Simulation summary

According to the RPA on a second structure type (on r2SCAN's orbitals), tetragonal lithium gallate (I-42d) (type: NaFeO2) has an E_rel (α-NaFeO2 type, RPA) of 34 meV per atom and a magnitude of the RPA total-energy difference relative to the α-NaFeO2-type phase of 34 meV per atom.